Computed values

- Y2Ir4CuP3 (P-4m2, tetragonal), Te_P defect (4-fold site), 1/12 substitution: r2SCAN meta-GGA (remark: doubtful: the average over energy may be far from the value at the Fermi level itself, and can even change the other way) density of states within about 0.4 eV of the Fermi level 0.332 states/eV per atom
- V4MnAl (P4/mmm, tetragonal), Zr_V defect (next to 4 Al, 1 Mn and 9 V), 1/16 substitution: r2SCAN meta-GGA density of states within about 0.4 eV of the Fermi level 0.991 states/eV per atom